Calculated properties

With one-shot HSE06 on r2SCAN+rVV10 orbitals and geometries, we obtain for a free-standing fluorite (Fm-3m) CeO2(110) slab with 8 cation layers (after adsorption of 1 H2O per 42 Å² on each of the two surfaces) (remark: the same calculation in r2SCAN+rVV10 missed its lab check) a γ_surf (mean of both faces, relative to the crystal and free H2O at 0 K) of 0.74 J/m² and an average adsorption energy E_ads per H2O molecule, referenced to the clean slab (negative if favourable) of -1.097 eV.
With ωB97X-D3(BJ), we obtain for gaseous V(OiPr) (name: isopropoxovanadium) a V-O internuclear distance of 1.806 Å.
With ωB97X-D3(BJ), we obtain for the gas-phase protolysis WCl5 + (CH3)2NNH2 → W(CH3N(CH3)NH)Cl4 + HCl a length of the newly formed W–N bond in the first product of 1.88 Å, a Mayer bond order of the new W-N bond in the first product of 1.70, a Hirshfeld partial charge on the W atom of the first product of 0.51 e, a newly formed H–Cl bond distance in product 2 of 1.28 Å and a MBO(H–Cl) for the new bond in the second product of 0.99.
Calculations on aqueous Si-Ge scission with HCl as the etching species (Si(GeH3)(OH)2-GeH3 cluster for SiGe) (1 M pre-complexed etchant, +3 explicit H2O, direct reaction, no adduct formed) with r2SCAN-D4/SMD//B3LYP-D4 (remark: this method missed its lab check; the change with temperature is unreliable; ωB97M-V's barriers for Ge and SiGe are far above those from measured etch rates) yield a log10 k (Eyring, per bond, k in s⁻¹, 80 °C, 1 M preassociated etchant) of -2.9.
Calculations on the reaction Si-H + HF → Si-F + H2 of one molecule with one Si-H bond in amorphous hydrogenated silicon carbonitride (a-SiCN:H) containing 39 at.% hydrogen (Si36N22C28H54 model) (at one 1.47 Å bond picked as typical, with the attacked Si bonded to 1 H and 3 N, and the leaving H to 1 Si, in the product) with r2SCAN+rVV10 (remark: the glass is a bond-switching model) yield a distance between the attacked Si and the F of the molecule of 1.60 Å.
Calculations on the aqueous cleavage of the Nb-N bond of NbO(OH)2-NHNbO(OH)2 (a cluster model of the oxidised surface of a nitride of Nb) by HF with H3O⁺ (3 further explicit waters, etchant at 1 mol/L, its parts already together, a path on which the metal first binds the new group) with LC-ωPBE-D3(BJ)/SMD//B3LYP-D4 (remark: this method missed its lab check; the change with temperature is unreliable; the metal has fewer neighbors than in many solids, so may react far more easily than its film; the metal may hold too few waters; ωB97M-V's barriers on metals are below measured ones; forms with a further bridge, which can be much lower, were left out) yield a log10 k (Eyring, per bond, k in s⁻¹, 80 °C, 1 M preassociated etchant) of 6.2.
With r2SCAN-D4/SMD//B3LYP-D4 with no outer waters and a literature proton hydration energy, we obtain for the solution-phase equilibrium [Ca(H2O)9]²⁺ ⇌ [Ca(OH)(H2O)6]⁺ + H⁺ + 2 H2O (solvent: water) (remark: the same calculation in ωB97M-V/SMD missed its lab check; the method's mean absolute error on like measurements is 4.0 log units) a pKa value at 25 °C of 11.1.
Calculations on the [Fe(C2H4O7P2)(H2O)4]²⁻ dianion in the aqueous phase (octahedral, quintet, ligand bound by 2 phosphoryl O, protonated at alcohol O; ligand, in any protonation state: 1-hydroxyethane-1,1-diphosphonate) with ωB97M-V/SMD//B3LYP-D4 with no outer waters yield a lowest Wiberg bond order from Fe to the ligand's phosphoryl O of 0.19, a highest Wiberg bond order from Fe to the ligand's phosphoryl O of 0.27, a lowest Fe–O(H2O) WBI of 0.13 and a Fe–H₂O Wiberg bond order (highest value) of 0.14.
Calculations on rock salt Al0.75Sc0.25N with Si on 6.25% of the cation sites and compensating vacancies on 2.08% of the cation sites (stress-free, one quasi-random Al32Sc12Si3N48 cell) with DFT (r2SCAN) (remark: not checked against measurements) yield an a-axis lattice constant of 4.167 Å.
With PBEsol on r2SCAN+rVV10 geometries, we obtain for a slab of hexagonal wurtzite Ga0.67Sc0.33N(0001) in contact on both sides with the (0001) surface of short-circuited titanium electrodes (8 cation layers thick, ordered alloy with zigzag minority-cation chains, hcp Ti strained to match the film, single domain) (remark: not checked against measurements; an electrode reconstructed; an interface reacted) a normal component of the electric field within the film (negative if directed against the polarisation) of 2.9 MV/cm.
Calculations on the transition state of the gas-phase ligand exchange TiI4 + Al(N(CH3)2)3 → Ti(N(CH3)2)I3 + Al(N(CH3)2)2I (singlet path) with ωB97X-D3(BJ) yield a r_Ti–I (breaking bond) of 2.51 Å, a bond order (Mayer) of the Ti–I bond undergoing cleavage of 1.18, a r_Al–N (breaking bond) of 1.80 Å, a bond order (Mayer) of the Al–N bond undergoing cleavage of 1.06, a Ti-N distance (forming bond) of 3.63 Å and a Mayer bond order of the forming Ti-N bond of 0.05.
With r2SCAN-D4//ωB97X-D3(BJ), we obtain for the gas-phase dissociative ionization e⁻ + BF3(OMe2) → BF3 + Me2O⁺ + 2 e⁻ (remark: not checked against measurements) a thermochemical threshold E_th(0 K) of 10.07 eV.